crystal & symmetry & case & functional & remark & E$_{vac}$ − E$_{F}$ [eV] \\
\hline
W$_{4}$Mo$_{3}$ (110) surface & C2/m, No. 12 & 4.3 Å thin film & PBEsol & - & 4.61 \\
V3Cr & Immm & (010) surface, 4.1 Å film & vdW-DF-cx & - & 4.30 \\
Sr$_{3}$Ti$_{2}$O$_{6}$ (101) surface & I4/mmm, No. 139 & 11.5 Å thin film & r2SCAN+SOC & - & 1.71 \\
Fe$_{4}$Pd$_{5}$ (100) surface & I4/mmm, No. 139 & 8.0 Å thin film & r2SCAN & - & 4.48 \\
Ni$_{2}$AgIn$_{2}$ & - & film, in (0001) orientation,, ≈10-Å-thick layer with the outermost In substituted by Bi, indices in the ordered crystal's lattice basis & optPBE-vdW & - & 4.15 \\
Ag7Cu & P4/mmm & (110) surface, 10.1 Å film & PBEsol & - & 4.37 \\
La$_{3}$AuGa$_{3}$Ge$_{2}$ (10$\bar{1}$0) surface & P$\bar{6}$2m, No. 189 & 12.6 Å thin film & HISS & - & 2.62 \\
WNiSi & - & (001) film, about 10 Å thick (on the ordered crystal's own axes), with Co for the outermost W & HSE06 & doubtful & 4.69 \\
ZrSnS$_{2}$Te$_{2}$ & - & point defect P$_\text{S}$ (next to 2 Sn and 1 Zr) in a sheet, 1 out of 12 & PBEsol & doubtful & 5.47 \\
VHfTaC3 & I4mm & (110) surface, 6.6 Å film & PBEsol & - & 3.53 \\
Fe$_{4}$Ge (110) surface & I4/m, No. 87 & 4.4 Å thin film & HSE12s & doubtful & 3.63 \\
Mg$_{2}$Pt$_{4}$Pd$_{2}$B & - & film, in (101) orientation,, parent-cubic {111} orientation, thickness of about 9 Å, with replacement of the outermost magnesium by cadmium & BEEF-vdW & - & 5.22 \\
TaAu5 & Amm2 & (010) surface, 4.2 Å film & LDA & - & 4.98 \\
MoCo$_{2}$Al (110) surface & Fm$\bar{3}$m, No. 225 & 4.1 Å thin film & PBEsol+SOC & - & 4.85 \\
ordered Ca$_{3}$Ga$_{0.5}$Al$_{0.5}$ (100) surface & I4/mmm, No. 139 & 5.2 Å thin film & HSE06 & - & 2.87 \\
TaNb$_{2}$Al$_{9}$ (100) surface & C2/m, No. 12 & 8.5 Å thin film & BEEF-vdW & - & 4.35 \\
Hf2GaC & R-3m & (11-20) surface, 9.8 Å film & HSE06 & - & 3.41 \\
HfZr$_{2}$Se$_{3}$Te$_{3}$ & Cm, No. 8 & 2D sheet, layer number N = 1 & mBEEF & - & 5.19 \\
Au$_{2}$CuSn$_{3}$ (11$\bar{2}$0) surface & P6$_{3}$22, No. 182 & 7.4 Å thin film & HISS & - & 4.40 \\
Zr$_{2}$Co$_{2}$Sn (110) surface & Cmmm, No. 65 & 11.2 Å thin film & r2SCAN & - & 3.59 \\
Ti3Cu4Ge2 & P-62m & (10-10) surface, 15.9 Å film & r2SCAN+rVV10 & - & 3.75 \\
Nb2Ru3Al & P4/mmm & (110) surface, 4.4 Å film & HSE06 & - & 4.56 \\
WSnS4 & Cm & sheet, 2 layers & LDA & doubtful & 6.11 \\
Sc4Ru3Si & P4/mmm & (110) surface, 6.9 Å film & SG4 & - & 4.18 \\
Zr$_{4}$TaN$_{4}$ (001) surface & I4/m, No. 87 & 9.2 Å thin film & r2SCAN+SOC & - & 2.94 \\
HfSTe & P2/m, No. 10 & 2D sheet, 4 monolayers & LDA & - & 5.26 \\
Zr$_{3}$Au$_{2}$Zn$_{4}$ & - & film, in (001) orientation,, film thickness ca. 14 Å, Miller–Bravais indices {10-11} in the hexagonal parent, Hg substitution at the outermost Zn positions & PBEsol & - & 4.40 \\
LaIr4Ge6 & I-42m & (001) surface, 4.5 Å film & HSE06 & - & 4.90 \\
Ag$_{4}$CuIn (11$\bar{2}$0) surface & P3m1, No. 156 & 8.8 Å thin film & HSE12 & - & 4.00 \\
AuAg (10$\bar{1}$1) surface & P$\bar{3}$m1, No. 164 & 9.6 Å thin film & r2SCAN+rVV10+SOC & - & 4.84 \\
Mo$_{2}$Ru$_{5}$ (11$\bar{2}$0) surface & R$\bar{3}$m, No. 166 & 5.4 Å thin film & LDA & - & 4.38 \\
CrAl (110) surface & Imma, No. 74 & 3.7 Å thin film & TASK & - & 4.00 \\